First-principles data

YN in No. 194 was studied in the relaxation of a second structure type (r2SCAN+rVV10), where its DFT bandgap shift ΔE_g on going to the rocksalt phase equals -0.53 eV and its ΔV/V_0 (original phase → B1) equals -14.5 %. Within the relaxation of a second structure type (r2SCAN+rVV10), wurtzite ZnTe is found to have a DFT bandgap shift ΔE_g on going to the rocksalt phase of -1.88 eV and a ΔV/V_0 (original phase → B1) of -17.8 %. B3 BeSe was studied in the relaxation of a second structure type (r2SCAN), where its DFT bandgap shift ΔE_g on going to the rocksalt phase equals -2.81 eV and its ΔV/V_0 (original phase → B1) equals -13.5 %. β-MnS in F-43m was studied in the relaxation of a second structure type (r2SCAN+rVV10), where its DFT bandgap shift ΔE_g on going to the rocksalt phase equals -0.35 eV and its ΔV/V_0 (original phase → B1) equals -18.7 %. Within the relaxation of a second structure type (r2SCAN+rVV10), InN in F-43m is found to have a DFT bandgap shift ΔE_g on going to the rocksalt phase of 0.47 eV and a ΔV/V_0 (original phase → B1) of -19.2 %.